DFT results

FeCo3Ni8 (P-31m) by GAM -> calculated VBM–CBM gap 0.00 eV
YZr2N3 (P-3m1) by HSE06 hybrid DFT -> calculated VBM–CBM gap 0.00 eV
AgPb2ClBr4 (C2/m) by HSE06 hybrid DFT -> calculated VBM–CBM gap 3.00 eV
LaAgCuGe2 (I-4m2), (100) facet, 6.4 Å film by DFT (PBEsol) -> calculated VBM–CBM gap 0.00 eV
Cs2CdTe2 (Ibam) by TASK -> calculated VBM–CBM gap 3.42 eV
ordered In0.25Al0.75P0.5As0.5 (Cm), (010) facet, 8.0 Å film by HSE06 hybrid DFT -> calculated VBM–CBM gap 1.98 eV
ordered CsAl0.5Ga0.5C2O6 (P-1) by TPSS -> calculated VBM–CBM gap 4.37 eV
Rb2PdSSe (Cmc21), (100) surface, 3.7 Å film by HSE06 hybrid DFT -> calculated VBM–CBM gap 1.49 eV
ZnGaSnSb3 (Imm2), (010) facet, 8.9 Å film by HSE06 hybrid DFT -> calculated VBM–CBM gap 0.47 eV
TiNi6Ga (P4/mmm) by DFT (PBEsol) -> calculated VBM–CBM gap 0.00 eV
TaCo4Al5 (P4/mmm), (110) facet, 6.0 Å film by HSE06 hybrid DFT -> calculated VBM–CBM gap 0.00 eV
MnPt3 (P6_3/mmc), (0001) facet, 4.5 Å film by r2SCAN meta-GGA -> calculated VBM–CBM gap 0.00 eV
CsHfTe2 (R3m) by BEEF-vdW -> calculated VBM–CBM gap 0.00 eV
Ti2Ga (Cmcm), (001) facet, 11.3 Å film by r2SCAN meta-GGA -> calculated VBM–CBM gap 0.00 eV
IrSnTe4 (C2/m) by DFT-LDA -> calculated VBM–CBM gap 0.00 eV
MgNbCo2, film with its surfaces parallel to the (110) planes, about 11 Å thick by HSE06 hybrid DFT -> calculated VBM–CBM gap 0.00 eV